DFT results

Rh₃CuGa₄ (I4/mmm, No. 139) by DFT (r2SCAN) -> Rh–Ga nearest-neighbor distance 2.52 Å, Cu–Ga nearest-neighbor distance 2.63 Å
FrNb(AsO₄)₂ (C2/m, No. 12) by DFT (r2SCAN) -> As–O nearest-neighbor distance 1.63 Å, Nb–O nearest-neighbor distance 1.95 Å, Fr–O nearest-neighbor distance 3.20 Å
Pm3Sm5N8 (R-3m) by DFT (r2SCAN) -> Sm–N nearest-neighbor distance 2.53 Å, Pm–N nearest-neighbor distance 2.54 Å
Fr₂NaGaF₆ (R3̄m, No. 166) by DFT (r2SCAN) -> Ga–F nearest-neighbor distance 1.90 Å, Na–F nearest-neighbor distance 2.32 Å, Fr–F nearest-neighbor distance 3.16 Å
KVBr₂F₄ (C2/m, No. 12) by r2SCAN+rVV10 -> V–F nearest-neighbor distance 1.79 Å, V–Br nearest-neighbor distance 2.43 Å, K–F nearest-neighbor distance 2.75 Å
Zr₂NbRu₅Si₂ (P4/mbm, No. 127) by DFT (r2SCAN) -> Ru–Si nearest-neighbor distance 2.37 Å, Nb–Ru nearest-neighbor distance 2.70 Å, Zr–Si nearest-neighbor distance 2.77 Å
AgAsS2 (P21) by DFT (r2SCAN) -> As–S nearest-neighbor distance 2.23 Å, Ag–S nearest-neighbor distance 2.54 Å
SrHfTe₃ (C2, No. 5) by r2SCAN+rVV10 -> Hf–Te nearest-neighbor distance 2.89 Å, Sr–Te nearest-neighbor distance 3.21 Å